Calculated properties

When an isolated pair of neutral La and Re atoms (lowest electronic state found, relative to the separate atoms) is calculated with scalar-relativistic CCSD(T) (remark: not checked against measurements), the interaction energy (0.4 Å apart) is 8856.1 eV, the interaction energy (0.8 Å apart) is 827.7 eV and the interaction energy (0.9 Å apart) is 508.8 eV. We ran HSE06 on substitutional nitrogen on the oxygen site in rhombohedral TiBaO<sub>3</sub> (remark: a further charge may be stable; not checked against measurements) and found that its highest stable charge is 5 e and its lowest stable charge is -1 e. When an interstitial Mo solute atom in hydrogen-containing amorphous silicon nitride (SiN:H, 20% H) (q = 0, ensemble mean over amorphous models, lowest-energy site in each) is calculated with PBEsol on r2SCAN geometries (remark: not checked against measurements; the glass is a bond-switching model; the glass settled further in some cells; this method may prefer other sites), the solution energy (against bulk Mo) is 2.45 eV. We ran r2SCAN ΔSCF on r2SCAN+rVV10 geometries on a surface Hf atom (bonded to 6 O, and to N of the adsorbate; 1.1 Å below the adsorbate-free surface's top heavy atom) beside intact adsorbed HNMe2 on hydroxylated monoclinic HfO2(001), with 7.6 bridging OH per nm² (coverage 0.95 per nm²) (remark: its lab check passed, but had no case like this; less sure for a transition metal in a compound) and found that its core-level Hf 4f7/2 binding-energy shift (relative to the substrate's own line) is -0.02 eV, its initial-state part of the Hf 4f7/2 shift (relative to the substrate's own line) is -0.17 eV and its final-state (screening) part of the Hf 4f7/2 shift (relative to the substrate's own line) is 0.15 eV. We ran r2SCAN-D4/SMD//B3LYP-D4 with 12 explicit outer waters on the aqueous equilibrium [MoO3(HPO4)]²⁻ + H3PO4 + H2O ⇌ [MoO2(HPO4)(H2PO4)(OH)(H2O)]²⁻ (ligand, in any protonation state: phosphate) (remark: not checked against measurements, and ωB97M-V/SMD's mean absolute error on binding constants is 2.5 log units) and found that its log10 of the equilibrium constant at 25 °C is -1.9. We ran DD-r2SCAN on Al on Hf's site in HfZrO4 [Pc] (net spin 2 μB at charge +1 and 1 μB at charge 0) (remark: the same atoms are lower as another defect; such values missed their lab check) and found that its vertical emission energy if radiative (electron capture at charge +1) is 3.83 eV. When a C atom (in a molecule with no bond to the surface; bonded to 3 H and N) of intact adsorbed MeNH2 on amorphous SiO<sub>2</sub> surface with OH at an areal density of 4.1 nm⁻² (surface concentration Γ = 0.69 nm⁻²) is calculated with r2SCAN ΔSCF on r2SCAN+rVV10 geometries (remark: its lab check passed, but had no case like this; one small patch, and a learned potential made the glass; the surface is metastable, as it has a lower form), the core-level C 1s binding energy (from the vacuum level of the adsorbate-free surface, calibrated to one measured line) is 291.74 eV. We ran ωB97X-D3(BJ) on the reactant complex of the gas-phase ligand exchange Sb(N(CH3)2)3 + AlCl3 → Sb(N(CH3)2)2Cl + Al(N(CH3)2)Cl2 (singlet state) and found that its entropy at 298 K and 1 bar relative to the separated reactants is -192.2 J/(mol K) and its total Hirshfeld charge on the first reactant's atoms is 0.32 e. When thermal ALD of Cu on Cu(111) from [Cu(iPr-amd)]2, then O<sub>3</sub> (doses: 10 Pa for 2 s then 100 Pa for 10 s, with 5 s purges, iPr-amd: N,N'-diisopropylacetamidinate) is calculated with a mean-field microkinetic model on rev-vdW-DF2 (worse than guessing on published processes) (remark: this model missed its lab check; the growth of metal is probably false, as such processes give oxides; the precursor already loosens a ligand as it lands; the model has no sink for the precursor's carbon, so any that stays limits growth; saturation is unsure, as dense layers rebuild the surface; unlimited, CVD-like growth from an endless supply of gas), the net Cu growth per cycle (200 °C) is 170 atoms/nm². When a titanium interstitial defect in cubic GaAs (charge +2, spin 1, about C3v symmetry, nucleus: Ga with 4 As at 2.36 to 2.53 Å and 1 Ti at 2.71 Å, 2.71 Å from the atom with the most spin) is calculated with r2SCAN on HSE06 geometries, the net spin on the atom (in its Voronoi cell) is 0.022 electrons. We ran HSE06 on substitutional antimony on the zinc site in ordered Mg<sub>0.5</sub>Zn<sub>0.5</sub>Se [P-4m2, tetragonal] (chemically ordered alloy) and found that its zero phonon line (hole capture at charge 0) is 2.04 eV, its relaxation energy (hole capture at charge 0) is 0.76 eV, its mean phonon energy (hole capture at charge 0) is 17 meV, its lower bound on the Huang Rhys factor (hole capture at charge 0) is 43.5, its classical barrier to nonradiative capture (hole capture at charge 0) is 0.55 eV and its emission peak if radiative (hole capture at charge 0) is 1.29 eV. We ran rev-vdW-DF2 on the surface reaction HCOOH* + F* ⟶ HCOO* + HF* on the Ir(100) slab (remark: not checked against measurements) and found that its reaction energy (each species adsorbed separately) is -0.34 eV. We ran HSE06 on r2SCAN geometries on an H atom (neighbours Zn at 1.62 Å (which has 3 O), In at 2.07 Å (6 O); nearest O at 2.42 and 2.54 Å) at an O vacancy holding two H (charge 0; as two H on metals; the missing O was bonded to 1 In and 2 Zn; nearest metals Zn at 2.0 Å, In at 2.0 Å, Zn at 2.3 Å, In at 3.2 Å and Ga at 3.5 Å) in non-crystalline In–Ga–Zn oxide with [In]:[Ga]:[Zn] = 3:1:2 (remark: such values missed their lab check, which had only other elements; a learned potential made the glass) and found that its quadrupole coupling C_Q of ²H is 0.055 MHz and its field-gradient asymmetry η is 0.46. When an O atom (bonded to 1 Ga and 2 Zn; 2.55 Å from the defect) at interstitial H (charge +1; as a hydroxyl; nearest metals In at 2.7 Å, In at 2.8 Å, Zn at 2.9 Å, Zn at 2.9 Å and Ga at 3.1 Å) in non-crystalline In–Ga–Zn oxide with [In]:[Ga]:[Zn] = 1:1:2 is calculated with LAK on r2SCAN geometries (remark: such values missed their lab check; a learned potential made the glass), the quadrupole coupling C_Q of ¹⁷O is 4.79 MHz. We ran r²SCAN on an O atom (bonded to 2 Ga and 1 Zn; 2.98 Å from the defect) at an O vacancy (charge 0; the missing O was bonded to 2 In and 1 Ga; nearest metals Zn at 1.5 Å, Ga at 1.8 Å, In at 2.2 Å, In at 2.4 Å and In at 3.7 Å) in amorphous In-Ga-Zn oxide (In:Ga:Zn = 1:2:1) (remark: not checked against measurements; a learned potential made the glass; with the core hole its sign may differ) and found that its initial-state O 1s binding-energy shift (relative to its element's mean in the defect-free film) is -0.16 eV and its initial-state O 1s binding-energy shift (relative to the same atom without the defect) is 0.15 eV. We ran rev-vdW-DF2 on the reaction Ni(EtCp)2* → Ni(EtCp)* + (EtCp)* on Ni/Si-terminated NiSi(111) precovered with 1.3 (EtCp) per nm² (surface cell area 1.54 nm²) (remark: this method missed its lab check on clean surfaces' barriers; DFT didn't follow the whole path; the clean surface's cell may differ in width; the clean surface's value is doubtful) and found that its energy of the transition state less that on the clean surface, both relative to the gas is 0.70 eV. When the band of the antisymmetric Al-N stretch of NH bonded to three Al (one mode per cell) at the reacting site after the step O-H* + HfCl4 → O-HfCl3* + HCl on (OH + H)/AlN(10-10) at full coverage (one OH atop each surface Al, one H atop each surface N) (cell area 0.9 nm²) is calculated with PBEsol (remark: not checked against measurements; the product may have lower forms; rough, from few k-points), the infrared intensity (per cell, summed over both in-plane directions) is 170 km/mol. When the elementary step Al(CH<sub>3</sub>)<sub>2</sub>Cl* → Al(CH<sub>3</sub>)<sub>2</sub>* + Cl* on IrAl(110) (Al/Ir termination, PF<sub>3</sub> precoverage 2.9 nm⁻²) (surface cell area 1.02 nm²) is calculated with harmonic transition-state theory on RPBE//rev-vdW-DF2 (remark: no saddle was found on the path; may be too fast, as any rise to the separated fragments isn't counted), the log10 of the reaction probability per collision from the gas (300 °C, if the layer doesn't block it) is -8.7. When the Ir(110)/Hf<sub>0.5</sub>Zr<sub>0.5</sub>O<sub>2</sub>(100)/Ir(110) heterostructure in short circuit with Hf<sub>0.5</sub>Zr<sub>0.5</sub>O<sub>2</sub> in the P42/nmc phase (8 cation planes thick, ordered alloy, clamped to the polar phase's lattice, pseudocubic indices, fourfold axis in the plane along the polar phase's long axis, fcc Ir strained to fit the film, abrupt single-domain model) is calculated with TASK on r2SCAN+rVV10 geometries (remark: not checked against measurements), the out-of-plane electric field in the film (magnitude) is 0.1 MV/cm. When a regular Si atom (as a self-trapping site) near the interface of HfO2/SiO2 on Si(110) (interface 1: SiO<sub>2</sub>/top Si(110) face, depth into amorphous SiO<sub>2</sub>: 2.4 Å, site coordination: 4 O) is calculated with TASK (remark: one site in one model; shallow levels aren't counted), the stable charge across the gap of Si is 0.00 e. We ran LDA on r2SCAN+rVV10 geometries on a free-standing (010) film of 6 cation layers cut from polar orthorhombic (Pca21) Hf0.5Zr0.5O2 (polar axis c, Hf and Zr in alternate planes, 2×1 cell, bare, doped with 2 Y for Hf and 1 O vacancy per 53 Å² cell, dopants in the second cation layer) (remark: not checked against measurements; includes a move of the O vacancy to the surface) and found that its solution energy (taking up bixbyite Y2O3 and giving off monoclinic HfO2) is -0.121 eV per Y and its change on doping in the vacuum-level step (face near the dopants minus far face) is -0.83 eV. We ran LDA on In-substituted wurtzite GaN (8.33% cation-site substitution) ((0001) thin film, -2% epitaxial strain, one Ga<sub>44</sub>In<sub>4</sub>N<sub>48</sub> SQS supercell, lowest unconstrained path found for ferroelectric switching of 48 f.u.) (remark: not checked against measurements) and found that its switching barrier is 130.6 meV per formula unit. We ran PBEsol on perovskite-type BaZrO<sub>3</sub> co-doped on the Zr sublattice with 1 Sc and 1 Nb per 8 formula units (lowest-energy configuration found, zero stress, SG C2/m, pseudocubic a ≤ b ≤ c, single-domain, 0 K, strain held fixed) (remark: the same calculation in r2SCAN+rVV10 missed its lab check) and found that its lowest principal static permittivity is 58.0, its middle principal static permittivity is 75.0 and its highest principal static permittivity is 85.7. When the reaction Ni(PF3)3* → Ni(PF3)3(g) at the added Ni atom (originally bonded to 3 Ni) on Ni(111) carrying one adatom (1.30 nm² surface cell) is calculated with r2SCAN+rVV10 (remark: not checked against measurements; a state may be metastable), the desorption energy of the etch product is 3.10 eV.